Computed values

PBEsol predicts that Li2PtCl6 (space group Fm-3m, No. 225) (remark: without LO-TO splitting) has a maximum zone-center phonon frequency (no LO-TO splitting) of 366 cm^-1.
r2SCAN gives hcp Zn (space group P6_3/mmc, No. 194) (+3.6% uniaxial strain along [11-20]) (remark: doubtful: the k-mesh, or the interpolation on it, may be too coarse) an E(ε) − E(0) of 8.684 meV/atom and a uniaxial tensile stress (negative in compression) of 3.935 GPa.
PET-OMat-S (machine-learned potential) predicts that vacancy-ordered double perovskite Cs2SnCl6 (space group Fm-3m) has a formation energy from the elements of -1.72 eV/atom.
PBEsol on HSE06 bands with spin–orbit coupling gives wurtzite InN (space group P63mc) a hole mobility perpendicular to the c axis at 300 K of 56.84 cm2/V·s, a hole mobility along the c axis at 300 K of 41.41 cm2/V·s, a mean mobility of holes parallel to the strained plane at 300 K of 56.84 cm2/V·s and a hole mobility perpendicular to the strained plane at 300 K of 41.41 cm2/V·s. Measurements on it find a hole mobility of 30 cm²/(V s) (wurtzite, 300 K).
r2SCAN predicts that TiNbB (space group P3m1) has a lowest optical phonon frequency at Γ (imaginary shown as negative) of 223.8 cm^-1, a phonon-limited in-plane resistivity ρ_ab at 300 K of 28.21 μΩ-cm, a phonon contribution to the c-axis resistivity at 300 K of 94.02 μΩ-cm, an electron-phonon mass enhancement parameter λ of 0.378 and a conduction-electron mean free path at 300 K of 3.900 nm.
r2SCAN gives B1 ZrC (+1.5% biaxial strain in the (001) plane) a ρ(300 K) of 20.4 μΩ-cm. Experiment gives unstrained ZrC (cubic, Fm-3m) a resistivity of 70 μΩ cm.
PBEsol predicts that In2AlAs2Sb (space group I-4m2, No. 119) has a lowest optical phonon frequency at Γ (imaginary shown as negative) of 38.70 cm^-1.
LDA gives Heusler ScPd2In (space group Fm-3m) a volume per atom of 16.5 Å3/atom.
LDA (VWN) predicts that C11b Ti2Pd (-1.5% biaxial strain in the (001) plane) has a D(E) averaged from about 0.2 eV below to about 0.2 eV above E_F of 0.680 states/eV per atom and a mean magnitude of the group velocity on the Fermi surface of 3.888 10⁵ m/s.
LDA gives ordered Sc0.5Al0.5N (space group R3m, No. 160) (+0.8% uniaxial strain along [1-100]) (remark: doubtful) a harmonic mean of the directional hole effective masses of 2.165 mₑ.
SCAN predicts that α-Sn (space group Fd-3m) (-2.4% uniaxial strain along [110], other dimensions held) has a calculated band gap of 0.00 eV. When unstrained Sn (α (gray tin), Fd-3m) is measured, the band gap is 0.0 eV (zero-gap).
SevenNet-l3i5 (machine-learned potential) predicts that TaWTi2 (space group F-43m, No. 216) has a lowest optical phonon frequency at Γ (imaginary shown as negative) of 78.78 cm^-1.